DFT results

Hf2Zr3S7Se3, sheet | r2SCAN | electron affinity χ: 5.13 eV
(1 0 0) zirconium ditelluride surface [C2/m, No. 12], film thickness 9.5 Å | PBEsol | surface formation energy: 0.56 J m⁻²
(1 0 0) Mg₃Ag₂Ga₉ surface [C2/m, No. 12], film thickness 12.0 Å | N12 | work function Φ: 3.70 eV
(1 0 0) Ca₂Hf₃O₈ surface [C2/m, No. 12], film thickness 15.7 Å | OFR2 (remark: doubtful: it includes the strain energy of another functional's geometry) | surface formation energy: 0.83 J m⁻²
MgSc2In [Cmcm], neutral Sc-on-In antisite, 32-atom cell, from the pure elements | PBEsol | defect formation enthalpy ΔH_f: 2.02 eV
(1 1 0) TiVAl₂ surface [P4/mmm, No. 123], film thickness 9.6 Å | LDA (remark: doubtful: it includes the strain energy of another functional's geometry) | surface formation energy: 2.07 J m⁻²
Ca2CoTeO6 [P21/c] | r2SCAN (remark: doubtful: the cell isn't fully relaxed) | atomic volume: 11.7 Å³ per atom
MoCoP [Pnma], (100) surface, 8.6 Å film | HISS | calculated band-gap energy: 0.00 eV
K₃NiO₂ [P4₁2₁2, No. 92] | PBEsol+DMFT | maximum PM-phase persistent d-shell moment: 1.043 μ_B | largest unscreened (instantaneous) d-shell local moment: 1.195 μ_B
diindium pentatelluride(I) [Cc, No. 9], Sn on the Te site (site 1 of 5), 5% Sn doping | r2SCAN+D3(BJ) | calculated largest energy gap near the Fermi level: 0.598 eV | calculated HOMO-LUMO gap: 0.598 eV
FeCo₃Ni₄ [R3m, No. 160] | MEAM (force field) | Hill-averaged shear modulus G_H: 86.38 GPa | E_Hill: 227.8 GPa | C11: 336.2 GPa | C12: 144.3 GPa | C13: 141.1 GPa | C33: 356.6 GPa
Pt₄Pd₃Al [C2/m, No. 12] | PBEsol | N(E) within ~0.4 eV of E_F: 0.942 states/eV per atom